Task: estimate the HISS result for an O vacancy with 2 N in place of 2 O beside it near the interface of amorphous HfO2 on monolayer MoS2 (z = 1.1 Å into amorphous HfO2, with z = 0 at interface 1) (remark: one site in one model; shallow levels aren't counted; involves a charge at which two N have bonded as N2 or its anion; the defect moves or rebonds away from this site; includes a wider rearrangement of the stack).
Answer: stable charge with the Fermi level at the VBM of monolayer MoS2 6 e and stable charge with the Fermi level at the CBM of monolayer MoS2 0.00 e

Task: estimate the HSE06+D3(BJ) result for an N vacancy with added F near the interface of h-BN on monolayer MoS2 (1.8 Å into the h-BN from interface 1) (remark: one site in one model; shallow levels aren't counted; includes a wider rearrangement of the stack; its depth differs with its charge).
Answer: stable charge with the Fermi level at the VBM of monolayer MoS2 2 e and stable charge with the Fermi level at the CBM of monolayer MoS2 0.00 e

Q: What does HISS give for an S vacancy with added F near the interface of amorphous SiO2 on monolayer MoS2 (distance to interface 1 = 1.5 Å, in 1L-MoS2) (remark: one site in one model; shallow levels aren't counted)?
A: The stable charge with the Fermi level at the VBM of monolayer MoS2 is 1 e and the stable charge with the Fermi level at the CBM of monolayer MoS2 is -1 e.